Relaxed structures from a DFT study of interstitial As at the 90° Shockley partial in Si (Fd-3m)

They can include metastable forms and reference structures, such as a clean host or a free molecule. Learned potentials proposed many of the starting structures, and made any amorphous part.

The defect in the dipole's cell (AsSi576, charge +1), relaxed in r2SCAN:
577
Lattice="18.8433 -18.9121 -0.0004 21.0148 18.9121 -0.0003 0 0 15.3992" pbc="T T T"
Si 16.465 -12.978 0.026
Si 23.085 -12.987 0.041
Si 18.679 -12.195 0.027
Si 25.259 -12.152 0.04
Si 11.939 -9.831 0.013
Si 25.233 -9.815 -0.002
Si 7.476 -6.646 0.035
Si 9.707 -5.782 0.034
Si 30.725 3.418 0.006
Si 32.965 6.689 0.019
Si 28.494 9.869 0.013
Si 15.189 12.14 0.01
Si 21.757 12.214 0.024
Si 17.358 12.985 0.019
Si 23.97 13.007 0.033
Si 21.007 -16.147 0.083
Si 16.568 -15.338 0.059
Si 9.696 -3.367 0.059
Si 31.854 -2.936 0.07
Si 5.07 -2.743 0.092
Si 38.013 -0.387 0.115
Si 35.789 0.423 0.126
Si 35.375 2.773 0.063
Si 8.643 2.896 0.125
Si 4.34 3.572 0.092
Si 17.277 15.336 0.053
Si 23.874 15.365 0.072
Si 19.445 16.161 0.064
Si 31.778 -0.617 0.194
Si 4.737 -0.389 0.245
Si 2.481 0.408 0.167
Si 9.086 0.618 0.524
As 29.84 0.441 0.879
Si 11.355 0.626 1.422
Si 15.742 -0.398 1.695
Si 24.687 0.411 1.74
Si 13.15 -3.473 1.821
Si 19.904 -3.542 1.842
Si 15.45 -2.742 1.823
Si 22.142 -2.736 1.842
Si 22.419 -0.387 1.783
Si 18.003 0.393 1.763
Si 18.282 2.741 1.821
Si 24.966 2.759 1.832
Si 11.772 2.907 1.785
Si 27.261 3.486 1.805
Si 13.987 3.591 1.806
Si 20.516 3.551 1.834
Si 14.052 5.928 1.848
Si 13.103 -13 1.948
Si 15.327 -12.198 1.945
Si 15.3 -9.83 1.916
Si 21.947 -9.845 1.921
Si 28.522 -9.8 1.878
Si 17.531 -9.05 1.912
Si 10.815 -9.02 1.939
Si 24.144 -9.041 1.92
Si 30.741 -6.778 1.887
Si 17.562 -6.689 1.876
Si 24.167 -6.697 1.891
Si 10.828 -6.616 1.947
Si 32.943 -6.029 1.942
Si 13.086 -5.852 1.872
Si 19.795 -5.901 1.876
Si 26.374 -5.929 1.886
Si 26.444 -3.589 1.887
Si 31.979 2.66 1.942
Si 20.63 5.91 1.868
Si 27.342 5.869 1.866
Si 29.602 6.637 1.916
Si 16.259 6.695 1.867
Si 22.862 6.705 1.875
Si 9.686 6.795 1.866
Si 16.286 9.037 1.904
Si 29.61 9.041 1.935
Si 22.899 9.068 1.909
Si 11.904 9.813 1.876
Si 18.48 9.847 1.91
Si 25.128 9.859 1.918
Si 18.449 12.2 1.946
Si 17.694 -16.14 1.997
Si 19.891 -15.347 2.001
Si 19.786 -12.992 1.96
Si 21.984 -12.199 1.96
Si 6.32 -5.88 1.966
Si 32.919 -3.712 1.982
Si 6.247 -3.509 2.005
Si 28.678 -2.981 1.994
Si 35.036 -2.787 1.988
Si 8.468 -2.646 2.019
Si 5.436 2.77 2.027
Si 34.192 3.543 1.979
Si 7.565 3.66 2.038
Si 7.507 5.991 1.97
Si 25.107 12.228 1.952
Si 20.643 13.003 1.954
Si 20.543 15.359 1.992
Si 22.737 16.157 2.004
Si 1.412 -0.396 2.087
Si 34.81 -0.426 2.076
Si 32.609 0.336 2.148
Si 39.018 0.411 2.072
Si 5.805 0.423 2.195
Si 8.084 -0.31 2.384
Si 29.302 -0.844 2.673
Si 12.373 -0.305 3.417
Si 14.666 0.403 3.594
Si 12.026 -2.646 3.737
Si 19.075 -0.403 3.695
Si 25.58 -0.42 3.732
Si 21.327 0.41 3.707
Si 14.995 2.745 3.723
Si 17.217 3.534 3.748
Si 10.771 3.755 3.735
Si 18.634 -9.846 3.843
Si 25.221 -9.838 3.849
Si 20.849 -9.057 3.841
Si 27.418 -9.074 3.811
Si 14.168 -9.049 3.836
Si 27.421 -6.759 3.808
Si 14.197 -6.668 3.801
Si 20.875 -6.7 3.808
Si 16.452 -5.904 3.795
Si 23.088 -5.902 3.809
Si 16.551 -3.541 3.754
Si 23.174 -3.549 3.783
Si 18.813 -2.754 3.76
Si 25.393 -2.768 3.79
Si 27.78 0.409 3.811
Si 28.366 2.711 3.766
Si 21.599 2.761 3.757
Si 30.726 3.37 3.846
Si 23.857 3.554 3.76
Si 30.714 5.793 3.846
Si 17.324 5.89 3.787
Si 23.969 5.917 3.794
Si 10.779 6.059 3.779
Si 12.998 6.734 3.777
Si 19.537 6.697 3.796
Si 26.224 6.685 3.796
Si 13.003 9.054 3.802
Si 19.573 9.055 3.831
Si 26.255 9.066 3.835
Si 15.203 9.819 3.836
Si 21.786 9.853 3.838
Si 21.004 -16.152 3.934
Si 16.551 -15.351 3.914
Si 16.452 -12.991 3.877
Si 23.079 -12.996 3.891
Si 18.668 -12.205 3.879
Si 25.252 -12.169 3.891
Si 11.928 -9.848 3.862
Si 7.477 -6.651 3.884
Si 29.658 -6.156 3.858
Si 9.707 -5.784 3.884
Si 29.704 -3.875 3.864
Si 9.698 -3.369 3.908
Si 31.84 -2.999 3.917
Si 5.07 -2.745 3.942
Si 31.374 -0.721 3.877
Si 35.355 2.753 3.916
Si 4.337 3.565 3.942
Si 32.946 6.663 3.866
Si 28.495 9.862 3.861
Si 15.179 12.149 3.879
Si 21.757 12.212 3.873
Si 17.35 12.986 3.878
Si 23.97 13.005 3.881
Si 17.259 15.336 3.921
Si 23.874 15.363 3.922
Si 19.429 16.158 3.927
Si 37.955 -0.398 4.014
Si 2.481 0.405 4.019
Si 8.645 2.896 3.975
Si 4.739 -0.39 4.094
Si 35.695 0.396 4.056
Si 9.093 0.618 4.374
Si 11.361 0.626 5.272
Si 15.74 -0.398 5.545
Si 18 0.392 5.614
Si 24.563 0.431 5.65
Si 11.774 2.907 5.634
Si 28.52 -9.815 5.734
Si 17.551 -6.699 5.727
Si 24.15 -6.708 5.739
Si 26.363 -5.957 5.729
Si 13.085 -5.854 5.721
Si 19.784 -5.909 5.728
Si 26.404 -3.619 5.713
Si 13.149 -3.474 5.67
Si 19.886 -3.55 5.696
Si 28.652 -2.964 5.738
Si 15.449 -2.743 5.673
Si 22.118 -2.741 5.703
Si 28.533 -0.649 5.677
Si 22.336 -0.386 5.662
Si 18.28 2.74 5.67
Si 24.942 2.77 5.693
Si 27.239 3.526 5.689
Si 13.988 3.592 5.656
Si 20.514 3.55 5.685
Si 14.053 5.929 5.698
Si 20.629 5.909 5.717
Si 27.326 5.897 5.732
Si 16.259 6.693 5.717
Si 22.861 6.705 5.723
Si 9.684 6.784 5.719
Si 11.915 9.754 5.749
Si 17.693 -16.143 5.845
Si 13.072 -13.033 5.798
Si 19.782 -12.996 5.809
Si 15.304 -12.222 5.794
Si 21.981 -12.204 5.81
Si 21.941 -9.851 5.771
Si 15.285 -9.848 5.765
Si 17.519 -9.063 5.762
Si 24.139 -9.051 5.77
Si 10.814 -9.023 5.789
Si 30.759 -6.856 5.775
Si 10.828 -6.618 5.796
Si 32.922 -6.012 5.813
Si 6.321 -5.882 5.814
Si 34.992 -2.775 5.847
Si 31.904 2.637 5.804
Si 34.148 3.498 5.822
Si 7.505 5.984 5.822
Si 29.596 6.628 5.773
Si 16.286 9.035 5.755
Si 29.61 9.036 5.784
Si 22.899 9.068 5.757
Si 18.479 9.846 5.761
Si 25.129 9.857 5.763
Si 18.447 12.199 5.799
Si 25.109 12.226 5.798
Si 20.643 13 5.803
Si 20.542 15.355 5.843
Si 19.89 -15.35 5.85
Si 32.876 -3.681 5.875
Si 6.25 -3.51 5.853
Si 8.47 -2.647 5.868
Si 34.472 -0.451 5.914
Si 1.415 -0.399 5.937
Si 39.023 0.411 5.922
Si 5.436 2.766 5.876
Si 7.565 3.655 5.888
Si 22.735 16.155 5.852
Si 32.063 0.251 5.975
Si 5.811 0.422 6.041
Si 8.089 -0.311 6.231
Si 12.376 -0.305 7.268
Si 14.668 0.404 7.448
Si 25.616 -0.413 7.546
Si 16.449 -5.906 7.647
Si 16.546 -3.543 7.607
Si 23.181 -3.548 7.629
Si 18.804 -2.755 7.617
Si 25.404 -2.763 7.632
Si 12.028 -2.646 7.587
Si 19.049 -0.403 7.561
Si 21.287 0.417 7.587
Si 27.866 0.385 7.589
Si 14.993 2.747 7.575
Si 28.355 2.715 7.618
Si 21.591 2.765 7.613
Si 17.216 3.532 7.599
Si 23.848 3.566 7.622
Si 10.772 3.752 7.587
Si 17.324 5.887 7.636
Si 10.78 6.055 7.632
Si 13.003 6.717 7.639
Si 19.537 6.695 7.646
Si 16.445 -12.996 7.724
Si 23.081 -12.995 7.74
Si 18.663 -12.209 7.726
Si 25.254 -12.166 7.74
Si 11.926 -9.849 7.712
Si 18.631 -9.849 7.692
Si 25.223 -9.834 7.699
Si 14.166 -9.05 7.686
Si 20.847 -9.058 7.691
Si 27.421 -9.068 7.661
Si 27.421 -6.75 7.658
Si 14.195 -6.669 7.651
Si 20.874 -6.701 7.658
Si 7.478 -6.649 7.732
Si 29.643 -6.091 7.665
Si 23.088 -5.902 7.66
Si 9.708 -5.783 7.733
Si 29.656 -3.79 7.682
Si 30.712 3.377 7.725
Si 30.709 5.798 7.712
Si 23.963 5.927 7.65
Si 26.213 6.706 7.656
Si 32.943 6.662 7.721
Si 13.013 9.03 7.673
Si 19.574 9.053 7.679
Si 26.251 9.081 7.688
Si 15.204 9.818 7.687
Si 21.786 9.852 7.686
Si 28.496 9.864 7.71
Si 15.178 12.151 7.729
Si 21.759 12.211 7.721
Si 17.346 12.996 7.725
Si 23.971 13.007 7.725
Si 21.008 -16.151 7.781
Si 16.54 -15.356 7.755
Si 9.699 -3.368 7.757
Si 31.775 -2.899 7.801
Si 5.073 -2.745 7.789
Si 37.891 -0.401 7.809
Si 35.59 0.381 7.822
Si 35.336 2.749 7.753
Si 8.646 2.894 7.826
Si 4.34 3.567 7.79
Si 17.25 15.35 7.768
Si 23.877 15.363 7.766
Si 19.422 16.16 7.768
Si 4.749 -0.39 7.94
Si 2.498 0.407 7.858
Si 31.257 -0.622 8.111
Si 9.093 0.617 8.224
Si 11.36 0.626 9.123
Si 29.067 -0.641 9.229
Si 15.736 -0.398 9.404
Si 13.149 -3.473 9.522
Si 19.894 -3.546 9.545
Si 15.449 -2.743 9.527
Si 22.367 -0.388 9.501
Si 17.994 0.393 9.482
Si 24.608 0.424 9.495
Si 18.276 2.74 9.524
Si 24.953 2.77 9.539
Si 11.774 2.906 9.487
Si 27.248 3.536 9.543
Si 13.989 3.588 9.513
Si 20.508 3.553 9.54
Si 15.317 -12.207 9.644
Si 15.293 -9.837 9.615
Si 21.944 -9.848 9.62
Si 28.522 -9.806 9.583
Si 17.525 -9.056 9.612
Si 10.816 -9.019 9.639
Si 24.141 -9.045 9.619
Si 30.744 -6.8 9.6
Si 17.557 -6.694 9.577
Si 24.16 -6.702 9.589
Si 10.828 -6.615 9.646
Si 13.086 -5.852 9.572
Si 19.79 -5.905 9.579
Si 26.366 -5.938 9.576
Si 26.425 -3.601 9.559
Si 28.637 -2.919 9.563
Si 22.128 -2.739 9.552
Si 14.055 5.924 9.561
Si 20.626 5.911 9.569
Si 27.325 5.908 9.578
Si 29.594 6.643 9.63
Si 16.261 6.69 9.567
Si 22.855 6.71 9.578
Si 9.687 6.791 9.569
Si 16.289 9.031 9.603
Si 29.61 9.047 9.636
Si 22.897 9.073 9.609
Si 11.907 9.796 9.588
Si 18.482 9.847 9.608
Si 25.122 9.876 9.609
Si 18.45 12.201 9.641
Si 25.106 12.239 9.646
Si 20.645 13.002 9.648
Si 17.69 -16.141 9.684
Si 19.889 -15.349 9.694
Si 13.09 -13.012 9.65
Si 19.784 -12.994 9.656
Si 21.982 -12.201 9.658
Si 32.922 -5.991 9.653
Si 6.321 -5.878 9.662
Si 32.868 -3.658 9.709
Si 6.25 -3.508 9.701
Si 34.996 -2.763 9.7
Si 8.471 -2.645 9.717
Si 39.013 0.41 9.714
Si 31.952 2.67 9.676
Si 5.439 2.769 9.726
Si 34.178 3.528 9.674
Si 7.567 3.659 9.738
Si 7.507 5.989 9.671
Si 20.545 15.358 9.683
Si 22.739 16.155 9.695
Si 1.409 -0.398 9.754
Si 34.614 -0.416 9.817
Si 32.327 0.322 9.947
Si 5.813 0.424 9.89
Si 8.09 -0.31 10.082
Si 12.37 -0.305 11.121
Si 28.046 0.346 11.146
Si 25.759 -0.39 11.348
Si 14.661 0.401 11.302
Si 12.026 -2.646 11.438
Si 19.08 -0.402 11.413
Si 21.333 0.412 11.441
Si 14.994 2.742 11.429
Si 28.393 2.696 11.434
Si 10.771 3.756 11.438
Si 18.642 -9.837 11.542
Si 25.227 -9.826 11.548
Si 27.424 -9.053 11.509
Si 14.172 -9.042 11.536
Si 20.857 -9.047 11.54
Si 14.2 -6.663 11.502
Si 20.888 -6.689 11.508
Si 27.43 -6.733 11.503
Si 29.648 -6.054 11.513
Si 16.455 -5.901 11.497
Si 23.102 -5.886 11.508
Si 29.661 -3.75 11.506
Si 16.555 -3.539 11.458
Si 23.205 -3.529 11.478
Si 18.817 -2.752 11.469
Si 25.426 -2.734 11.469
Si 21.595 2.764 11.46
Si 17.215 3.533 11.452
Si 23.849 3.561 11.466
Si 17.325 5.887 11.488
Si 23.964 5.927 11.498
Si 10.779 6.061 11.483
Si 12.996 6.741 11.487
Si 19.537 6.698 11.498
Si 26.203 6.739 11.487
Si 13.001 9.064 11.518
Si 19.576 9.055 11.529
Si 26.245 9.104 11.529
Si 15.205 9.818 11.528
Si 21.787 9.855 11.538
Si 21.006 -16.149 11.627
Si 16.565 -15.338 11.605
Si 16.463 -12.98 11.573
Si 23.083 -12.991 11.589
Si 18.677 -12.196 11.575
Si 25.255 -12.16 11.589
Si 11.932 -9.838 11.563
Si 7.476 -6.641 11.582
Si 9.708 -5.78 11.583
Si 9.697 -3.366 11.608
Si 31.796 -2.891 11.646
Si 5.073 -2.743 11.637
Si 35.371 2.77 11.606
Si 30.733 3.404 11.57
Si 4.339 3.569 11.638
Si 30.721 5.818 11.562
Si 32.955 6.676 11.571
Si 28.493 9.877 11.559
Si 15.184 12.148 11.562
Si 21.76 12.214 11.57
Si 17.354 12.99 11.57
Si 23.972 13.008 11.579
Si 17.266 15.341 11.606
Si 23.877 15.366 11.616
Si 19.438 16.159 11.612
Si 38 -0.39 11.656
Si 2.482 0.406 11.693
Si 35.771 0.421 11.662
Si 8.645 2.897 11.676
Si 4.739 -0.389 11.781
Si 31.364 -0.599 11.964
Si 9.088 0.62 12.076
Si 29.104 -0.581 12.944
Si 11.354 0.626 12.974
Si 15.741 -0.399 13.25
Si 22.449 -0.383 13.349
Si 18.001 0.393 13.324
Si 24.731 0.411 13.321
Si 11.773 2.906 13.336
Si 27.228 3.594 13.313
Si 28.522 -9.795 13.433
Si 17.566 -6.685 13.427
Si 24.175 -6.686 13.436
Si 19.8 -5.897 13.428
Si 26.383 -5.914 13.422
Si 13.088 -5.849 13.422
Si 26.458 -3.573 13.394
Si 13.15 -3.471 13.371
Si 19.914 -3.538 13.398
Si 28.666 -2.845 13.396
Si 15.451 -2.742 13.375
Si 22.154 -2.731 13.403
Si 18.281 2.741 13.374
Si 24.968 2.77 13.377
Si 13.986 3.592 13.358
Si 20.514 3.552 13.389
Si 14.052 5.93 13.401
Si 20.629 5.911 13.419
Si 27.325 5.948 13.391
Si 16.26 6.692 13.415
Si 22.859 6.708 13.428
Si 9.685 6.8 13.419
Si 16.289 9.033 13.447
Si 11.9 9.826 13.444
Si 17.703 -16.134 13.538
Si 19.898 -15.342 13.546
Si 13.108 -12.992 13.499
Si 19.791 -12.987 13.507
Si 15.333 -12.194 13.493
Si 21.989 -12.193 13.508
Si 15.302 -9.826 13.465
Si 21.953 -9.839 13.47
Si 10.819 -9.011 13.489
Si 17.534 -9.047 13.461
Si 24.149 -9.032 13.468
Si 30.735 -6.761 13.46
Si 10.83 -6.61 13.496
Si 32.937 -6.011 13.49
Si 6.319 -5.878 13.515
Si 32.902 -3.688 13.53
Si 35.024 -2.773 13.535
Si 31.985 2.7 13.516
Si 34.205 3.552 13.525
Si 7.507 5.993 13.521
Si 29.598 6.664 13.472
Si 22.898 9.071 13.46
Si 29.611 9.06 13.482
Si 18.483 9.846 13.457
Si 25.126 9.864 13.47
Si 18.454 12.198 13.489
Si 25.106 12.232 13.503
Si 20.648 13.002 13.499
Si 20.551 15.357 13.533
Si 22.743 16.157 13.547
Si 6.246 -3.507 13.553
Si 8.467 -2.645 13.568
Si 1.436 -0.394 13.618
Si 34.775 -0.408 13.597
Si 39.058 0.421 13.585
Si 5.434 2.771 13.576
Si 7.564 3.661 13.588
Si 5.798 0.423 13.74
Si 32.567 0.384 13.663
Si 8.079 -0.31 13.931
Si 28.054 0.458 14.815
Si 12.371 -0.305 14.968
Si 14.663 0.403 15.147
Si 25.83 -0.418 15.234
Si 28.351 2.791 15.197
Si 16.457 -5.898 15.346
Si 16.555 -3.538 15.305
Si 23.227 -3.529 15.332
Si 18.817 -2.751 15.312
Si 25.464 -2.752 15.33
Si 12.026 -2.646 15.287
Si 19.087 -0.402 15.25
Si 21.344 0.41 15.261
Si 14.994 2.745 15.274
Si 21.607 2.762 15.308
Si 17.215 3.536 15.3
Si 23.865 3.555 15.31
Si 10.77 3.755 15.285
Si 17.324 5.891 15.337
Si 23.971 5.919 15.346
Si 10.778 6.059 15.329
Si 12.996 6.736 15.33
Si 19.537 6.698 15.347
Si 26.222 6.694 15.35
Si 18.644 -9.835 15.392
Si 14.177 -9.037 15.386
Si 20.859 -9.045 15.39
Si 27.431 -9.033 15.36
Si 14.203 -6.659 15.351
Si 20.893 -6.687 15.357
Si 27.44 -6.706 15.355
Si 29.644 -5.969 15.375
Si 23.11 -5.886 15.359
Si 29.662 -3.633 15.377
Si 30.737 5.83 15.392
Si 13.004 9.056 15.355
Si 19.574 9.055 15.38
Si 26.254 9.073 15.389
Si 15.208 9.812 15.376
Si 21.786 9.855 15.389
